Computed values

When GaAlPt2Rh (space group Cmmm, no. 65) ((1+1) SL) is calculated with PBEsol, the energy of formation is -0.71 eV/atom.

We ran PBEsol on PtPdLa2Ge4 (space group Amm2, no. 38) ((1+1) SL) and found that its density of states within about 0.4 eV of the Fermi level is 0.392 states/eV per atom.